DFT results

With RPBE, we obtain for Ag on the Al site at the (112)[1-10] symmetric tilt grain boundary in θ-CuAl2 (area per solute atom of 0.83 nm²) (remark: not checked against measurements) a lowest segregation energy, referenced to a substitutional site in bulk CuAl2 (negative values favour segregation) of -0.54 eV.